Q: What does PBEsol give for Ag2O6TeZn2 (#12)?
A: The compression modulus is 81 GPa.

Task: estimate the r2SCAN result for ordered ZnS0.25Se0.75 (#156) ((0001) biaxial strain, ε∥ = -1.5%, ε⊥ = 0).
Answer: lowest q = 0 optical phonon frequency ν_opt (minus sign if imaginary) 43.78 cm^-1, mean high-frequency relative permittivity 6.061, isotropically averaged refractive index n(λ → ∞) 2.462 and signed birefringence (nε − nω) 0.037

Q: What does r2SCAN+rVV10 give for In2PbRb2Sn (#99) (strained +3.6% in shear between [001] and [110]) (remark: doubtful)?
A: The D(E) averaged from about 0.2 eV below to about 0.2 eV above EF is 0.177 states/eV per atom.

Task: estimate the PBEsol result for Ba3IrO6 (#12) (remark: not the ground state).
Answer: net spin moment 0.29 μB per atom